We ran r²SCAN on N_C (site 2 of 6) in Ti2Ta2AlC3 (P3m1, trigonal) (16.7% N) and found that its length of lattice vector a is 3.089 Å, its c-axis length is 23.80 Å, its average distance from the impurity site to the 6 nearest atoms is 2.143 Å and its ΔV_atom/V_atom is -0.678 %.
We ran r2SCAN+rVV10 on a (110) slab of inverse Heusler Fe2CoGe (6.0 Å film) and found that its workfunction is 4.70 eV.
We ran r²SCAN on a (100) slab of Bi3Sb2Te2 (C2/m, monoclinic) (14.4 Å film) and found that its electronic DOS in a window of about ±0.2 eV centered on the Fermi energy is 0.300 states/eV per atom.
When ZnW17N18 (R3m, rhombohedral) is calculated with r²SCAN (remark: doubtful: the average over energy may be far from the value at the Fermi level itself, and can even change the other way), the electronic DOS in a window of about ±0.4 eV centered on the Fermi energy is 0.430 states/eV per atom.
When B substituting for Zn in LiNbO3-type ZnSnO3 (R3c) (1 in 8) is calculated with SevenNet-0 (machine-learned potential), the ΔE_sub is -0.68 eV.
When Ba5Ca (P-62m, hexagonal) is calculated with r²SCAN, the cell volume per atom is 61.4 Å3/atom.
We ran PBEsol on the (010) surface of La2PtAs (Cmcm) (11.8 Å film) and found that its computed electronic band gap is 0.00 eV.
When a (110) slab of ordered Ga0.5Al0.5Bi (I-42d, tetragonal) (6.7 Å film) is calculated with HSE06, the EA is 4.20 eV.
We ran r2SCAN+rVV10 on Cl_N in CN (Pnnm, orthorhombic) (1 in 16) and found that its computed max. energy gap near EF is 0.810 eV and its computed electronic gap between occupied and empty levels is 0.810 eV.
We ran vdW-DF on Ba2Ir3O8 (C2/m) (remark: doubtful: the average over energy may be far from the value at the Fermi level itself, and can even change the other way) and found that its electronic DOS in a window of about ±0.4 eV centered on the Fermi energy is 0.468 states/eV per atom.
We ran HSE06 on Ag_Ni (site 2 of 2) in TiNi4Al5 (P4/mmm, tetragonal) (1 in 16) (remark: doubtful: it includes the strain energy of another functional's geometry) and found that its ΔE_sub is 1.79 eV.
When a freestanding sheet of CrTe2I (C2/m, monoclinic) (2 layers) is calculated with LDA, the EA is 4.72 eV.
We ran CAM-B3LYP on TiSnSSe3 (P3m1) and found that its computed max. energy gap near EF is 3.502 eV and its computed electronic gap between occupied and empty levels is 3.502 eV.
We ran HSE12s on MoRh3Al2 (P4/mmm) and found that its computed electronic band gap is 0.00 eV.
When ZrTa2MoSiGe (C2) is calculated with PET-OMAD-S (machine-learned potential), the cell volume per atom is 16.5 Å3/atom.
We ran r²SCAN on the (100) surface of YPd2Si (Pnma) (10.9 Å film) and found that its workfunction is 4.45 eV.
We ran PBEsol on RhCo8 (I4/mmm, tetragonal) and found that its lowest q = 0 optical phonon frequency ν_opt (minus sign if imaginary) is 149.9 cm⁻¹.
We ran HSE12s on the (001) surface of Ni5Cu4 (I4/mmm) (3.5 Å film) and found that its electronic DOS in a window of about ±0.2 eV centered on the Fermi energy is 0.309 states/eV per atom, its spin polarization around the Fermi energy is -5.77 % and its maximum local spin moment is 1.091 μ_B.
We ran PBEsol on S_O (site 1 of 2) in NaLa2TaO6 (R3, rhombohedral) (1 in 24) and found that its length of lattice vector a is 5.891 Å, its c-axis length is 14.59 Å, its average distance from the impurity site to its closest neighbour is 2.387 Å and its ΔV_atom/V_atom is 3.463 %.
We ran r²SCAN on Na_Hf (13-fold site) in Hf3TaRu2 (P4/mmm, tetragonal) (1 in 12) and found that its length of lattice vector a is 3.215 Å, its c-axis length is 10.37 Å, its average distance from the impurity site to the 13 nearest atoms is 3.024 Å and its ΔV_atom/V_atom is -0.017 %.
When a (10-10) slab of Sc6ZnBi2 (P-62m, hexagonal) (20.2 Å film) is calculated with r²SCAN, the mean NN distance is 2.900 Å, the film thickness measured between the outermost atomic centers is 18.25 Å and the minimum nearest-neighbour distance is 2.730 Å.
We ran r²SCAN on Hf3Rh2PdAl3 (P31m, trigonal) and found that its length of lattice vector a is 7.134 Å and its c-axis length is 3.466 Å.
We ran r2SCAN+D3(BJ) on a (11-20) slab of InGa2BAs4 (R3m, rhombohedral) (7.8 Å film) and found that its EA is 4.01 eV.
When a (11-20) slab of Ga2Al2NP3 (R3m, rhombohedral) (5.5 Å film) is calculated with r²SCAN, the surface energy per unit area is 0.80 J/m².
We ran HSE03 on a (11-20)-oriented slab of Ta4SnC2P (about 8 Å thick (on the ordered crystal's own axes), with Al for the outermost Sn) and found that its electronic DOS in a window of about ±0.2 eV centered on the Fermi energy is 0.499 states/eV per atom.
When a (100) slab of YScInN3 (P4/nmm, tetragonal) (5.0 Å film) is calculated with r²SCAN, the workfunction is 3.73 eV.
When Mn_Co (next to 2 Co, 4 Cr and 6 Hf) in HfCrCo (Amm2, orthorhombic) (1 in 12) is calculated with PET-OMat-S (machine-learned potential), the ΔE_sub is 0.11 eV.
We ran WC on HfNb3C2N2 (Cm, monoclinic) and found that its electronic DOS in a window of about ±0.4 eV centered on the Fermi energy is 0.373 states/eV per atom.
When a (100) slab of HfTaN (P4/nmm, tetragonal) (8.2 Å film) is calculated with r2SCAN+D3(BJ)+SOC (remark: doubtful: it includes the strain energy of another functional's geometry), the surface energy per unit area is 3.01 J/m².
We ran HSE06 on a (11-20) slab of CsBrF6 (R-3m, rhombohedral) (5.8 Å film) and found that its ionization energy is 8.92 eV.
We ran BEEF-vdW on Ga_Zn (site 1 of 2) in HfAu5Zn4 (P4/mmm, tetragonal) (1 in 16) (remark: doubtful: it includes the strain energy of another functional's geometry) and found that its ΔE_sub is 0.20 eV.
When Ba4ZnCdAs2Sb2 (Cm, monoclinic) is calculated with PBEsol, the average distance between Cd and its 4 nearest neighbours is 2.887 Å and the average distance between Zn and its 4 nearest neighbours is 2.793 Å.